Computed values

r2SCAN+rVV10 gives the ligand transfer O* + Htfac → O-H* + tfac* (tfac = trifluoroacetylacetonate), which hands tfac to a top Mo atom (originally bonded to 6 O) on pristine α-MoO3(010) (periodic surface cell, 1.29 nm² in area) (remark: not checked against measurements; a lower path may exist; the slab may be too thin) an activation energy from the adsorbed state of 1.37 eV, an ETS − E_separated reactants of 0.95 eV, an Ea,rev of 0.82 eV and an overall barrier height, max(Ej − Ei) for state j after state i of 1.37 eV.

one-shot HSE06 on r2SCAN+rVV10 orbitals and geometries gives a (100)-cut slab of B1-GaN (Fm-3m) with 5 cationic layers and vacuum on both sides (without adsorbed species) (remark: not checked against measurements; the k-mesh can miss a band edge) an electron affinity from the bulk CBM, averaged over both surfaces of 3.55 eV.

ωB97X-D3(BJ) predicts that the transition state of the gas-phase abstraction Rh(acac)(cod) + H → Rh(CH3C(O)CHC(CH2)O)(cod) + H2 (doublet path; acac: acetylacetonate, cod: 1,5-cyclooctadiene) has an imaginary frequency magnitude of 1482 cm-1, a q_Hirshfeld (first reactant fragment) of 0.01 e and a fragment spin population of reactant 1 of 0.55.

rev-vdW-DF2 predicts that NO/Pt(111) (remark: this method missed its lab check) has an adsorption energy, with more negative values meaning stronger binding of -2.07 eV and a ΔE_form with NH3, H2O and H2 gases as the energy reference of 2.15 eV.